Computed values

TiN(111) with a full NH adlayer extending the nitrogen sublattice, Al atom (in C4H10AlO; bonded to O and C, and to 2 N of the surface) of the adsorbed product of the step N-H* + AlMe2(OiPr) → N-AlMe(OiPr)* + CH4, adsorbate coverage of 1.08 per nm² by r2SCAN ΔSCF on r2SCAN+rVV10 geometries (remark: not checked against measurements; an idealized termination; the product may have lower forms; the hole is probably overscreened in this small cell) → core-level Al 2p3/2 binding-energy shift (relative to Al bonded to O and 2 C in gaseous AlMe2(OiPr), after adding the adsorbate-free surface's work function) -3.58 eV, final-state (screening) part of the Al 2p3/2 shift (relative to Al bonded to O and 2 C in gaseous AlMe2(OiPr), after adding the adsorbate-free surface's work function) -2.25 eV
(0001) surface of AlN with three fluorine atoms for every four outermost aluminum atoms, surface Al atom (bonded to F and 3 N; 1.7 Å below the adsorbate-free surface's top heavy atom) beside intact adsorbed AlMe2Cl, adsorbate coverage of 1.00 per nm² by HSE06 ΔSCF on r2SCAN+rVV10 geometries (remark: its lab check passed, but had no case like this; the slab has an unscreened polarization field; the slab's own field lowers the top's lines by roughly 0.55 eV against the substrate's; at best metastable, as a reacted form is lower; a bond of the surface opens) → Al 2p3/2 CLS relative to the substrate component -0.23 eV